{"formula": "Cs2SiAsP", "sg": "Ima2", "xc": "PET-OMAD-S+D3(BJ) (machine-learned potential)", "formation energy per atom [eV atom⁻¹]": -0.54}
{"formula": "CaPbF6", "sg": "R-3", "xc": "r²SCAN+D3(BJ)", "remark": "doubtful: it includes the strain energy of another functional's geometry", "formation energy per atom [eV atom⁻¹]": -2.92}
{"formula": "Hf2TaNi", "sg": "P4/mmm", "xc": "optB88-vdW", "remark": "doubtful: it includes the strain energy of another functional's geometry", "formation energy per atom [eV atom⁻¹]": -0.20}
{"formula": "RbYTe2", "sg": "P-3m1", "xc": "r²SCAN", "formation energy per atom [eV atom⁻¹]": -1.65}
{"formula": "LaScSe2", "sg": "R3m", "xc": "mBEEF", "formation energy per atom [eV atom⁻¹]": -1.84}
{"formula": "C40 VSi2", "sg": "P6222", "xc": "r²SCAN", "formation energy per atom [eV atom⁻¹]": -0.47, "lab value": "formation enthalpy = -125.52 kJ/mol (298 K)"}
{"formula": "YSc2Ga2N5", "sg": "R-3m", "xc": "r²SCAN", "formation energy per atom [eV atom⁻¹]": -1.26}
{"formula": "Hg2Mg3ZnS6", "sg": "Cm", "xc": "LDA", "remark": "doubtful: it includes the strain energy of another functional's geometry", "formation energy per atom [eV atom⁻¹]": -0.94}
{"formula": "Ge3C", "sg": "R3m", "xc": "optB86b-vdW", "remark": "doubtful: it includes the strain energy of another functional's geometry", "formation energy per atom [eV atom⁻¹]": 0.54}
{"formula": "half-Heusler YPdSb", "sg": "F-43m", "xc": "r²SCAN", "formation energy per atom [eV atom⁻¹]": -1.26}
{"formula": "Li4AuI2Cl", "sg": "P2/m", "xc": "WC", "remark": "doubtful: it includes the strain energy of another functional's geometry", "formation energy per atom [eV atom⁻¹]": -1.13}
{"formula": "Cd2Y6Ga3Si", "sg": "I4mm", "xc": "HSE", "formation energy per atom [eV atom⁻¹]": -0.56}
{"formula": "PtNiSi", "sg": "P4/nmm", "xc": "vdW-DF-cx", "remark": "doubtful: it includes the strain energy of another functional's geometry", "formation energy per atom [eV atom⁻¹]": -0.67}
{"formula": "Sn5Si3", "sg": "Amm2", "xc": "r²SCAN+SOC", "formation energy per atom [eV atom⁻¹]": 0.15}
{"formula": "PdNb2Se6", "sg": "C2/m", "xc": "optB88-vdW", "formation energy per atom [eV atom⁻¹]": -0.69}
{"formula": "CaAgIn2", "sg": "R3m", "xc": "r²SCAN+SOC", "formation energy per atom [eV atom⁻¹]": -0.34}